Simulation summary

Q: What does PBEsol (partly with r2SCAN force constants) + T-matrix and Boltzmann transport give for Nb on C's site in 4H-SiC in P63mc (4H polytype, quasi-cubic (k) C site, charge +2, 1 unpaired electron, Nb relaxed off the site, no free-carrier scattering, averaged over directions) (remark: the same calculation in r2SCAN missed its lab check on dopants that give free carriers; the defect's scattering is probably a little low; leaves out scattering by the defect's spin or reorientation; rough, as it's largely extrapolated to long waves; from a small supercell, whose images affect the defect strongly)?
A: The κ_L at room temperature with 1 × 10²¹ defects/cm³ is 45.5 W/m-K.

Q: What does PBEsol (partly with r2SCAN force constants) + T-matrix and Boltzmann transport give for substitutional Br on the O site in MgO (+1 charge state, 1 × 10²⁰ defects per cm³, excluding phonon scattering by free carriers) (remark: the same calculation in r2SCAN missed its lab check on dopants that give free carriers)?
A: The lattice thermal conductivity κ_L at room temperature in the mass-only approximation for defect scattering is 45.1 W/m-K.

Task: estimate the r2SCAN + T-matrix and Boltzmann transport result for substitutional B on the Al site in AlN (charge state 0, defect concentration 1×10²⁰ cm⁻³, orientational average) (remark: this method missed its lab check).
Answer: lattice thermal conductivity at room temperature with a boundary scattering length of 20 nm 31.6 W/m-K, lattice thermal conductivity at room temperature with a boundary scattering length of 100 nm 77.4 W/m-K and lattice thermal conductivity at room temperature with a boundary scattering length of 1000 nm 162 W/m-K

Q: What does r2SCAN + T-matrix and Boltzmann transport give for a H substitutional in diamond (C) (defect charge -1, 2S = 2, H in a relaxed off-centre position, phonon-carrier scattering not included) (remark: this method missed its lab check on dopants that give free carriers; leaves out scattering by the defect's spin or reorientation)?
A: The phonon thermal conductivity at room temperature and a defect density of 1 × 10¹⁷ cm⁻³ is 2330 W/m-K, the k_L (300 K, defect conc. 1e18 cm⁻³) is 2230 W/m-K, the 300 K lattice thermal conductivity at a defect density of 1E19 cm-3 is 1680 W/m-K, the lattice thermal conductivity at room temperature for a defect concentration of 1 × 10²⁰ cm⁻³ is 768 W/m-K and the κ_L at room temperature with 1 × 10²¹ defects/cm³ is 281 W/m-K.

Q: What does HSE06 (partly with r2SCAN force constants) + T-matrix and Boltzmann transport give for substitutional As on the Ga site in ZnInGaO4 in R3m (ordered model, charge q = 0, n_def = 1×10²⁰ cm⁻³) (remark: the same calculation in r2SCAN missed its lab check; the real, disordered material conducts heat much less well)?
A: The lattice thermal conductivity perpendicular to the c axis at room temperature is 18.6 W/m-K and the lattice contribution to the thermal conductivity in the c direction at room temperature is 14.8 W/m-K.

Q: What does r2SCAN + T-matrix and Boltzmann transport give for substitutional Cu on the Al site in α-Al2O3 in R-3c (neutral charge state, spin moment 2 μ_B, orientationally averaged) (remark: this method missed its lab check; leaves out scattering by the defect's spin or reorientation)?
A: The phonon thermal conductivity at room temperature and a defect density of 1 × 10¹⁷ cm⁻³ is 39.5 W/m-K, the k_L (300 K, defect conc. 1e18 cm⁻³) is 39.5 W/m-K, the 300 K lattice thermal conductivity at a defect density of 1E19 cm-3 is 38.9 W/m-K, the lattice thermal conductivity at room temperature for a defect concentration of 1 × 10²⁰ cm⁻³ is 34.6 W/m-K and the κ_L at room temperature with 1 × 10²¹ defects/cm³ is 22.4 W/m-K.

Task: estimate the r2SCAN + T-matrix and Boltzmann transport result for substitutional Ge on the P site in B3 AlP (-1 charge state, 1 × 10²⁰ defects per cm³, excluding phonon scattering by free carriers) (remark: this method missed its lab check on dopants that give free carriers; the defect's scattering is probably a little low).
Answer: lattice thermal conductivity at room temperature with a boundary scattering length of 20 nm 11.4 W/m-K, lattice thermal conductivity at room temperature with a boundary scattering length of 100 nm 23.4 W/m-K and lattice thermal conductivity at room temperature with a boundary scattering length of 1000 nm 40.0 W/m-K

Task: estimate the PBEsol (partly with r2SCAN force constants) + T-matrix and Boltzmann transport result for substitutional W on the Ga site in GaN (defect charge +3, conc. 1E20 cm-3, w/o free-carrier scattering, directional avg.) (remark: the same calculation in r2SCAN missed its lab check on dopants that give free carriers; from a small supercell, whose images affect the defect strongly).
Answer: lattice thermal conductivity κ_L at room temperature in the mass-only approximation for defect scattering 110 W/m-K